Within TASK, N_O near the a-Al2O3/a-InGaZnO4 interface (d_int = 2.5 Å (in a-InGaZnO4, from interface #1)) (remark: one site in one model; a metastable level in HSE06; the glass itself may hold the carrier; includes a wider rearrangement of the stack; the same calculation in HSE06 missed its lab check) is found to have a (+1/0) charge transition level above the VBM of amorphous InGaZnO4 of 0.64 eV.
tungsten on gallium's site with extra hydrogen near the interface of amorphous SiO2 on amorphous InGaZnO4, model 2 (d_int = 2.5 Å (in a-InGaZnO4, from interface #1)) was studied in TASK (remark: one site in one model; one charge is only metastable; the glass itself may hold the carrier; the passivant doesn't stay bonded at the defect; includes a wider rearrangement of the stack; an unsure charge correction; its depth differs with its charge; the same calculation in HSE06 missed its lab check), where its (+4/+3) charge transition level above the VBM of amorphous InGaZnO4 equals 2.54 eV and its (+2/+1) charge transition level above the VBM of amorphous InGaZnO4 equals 2.56 eV.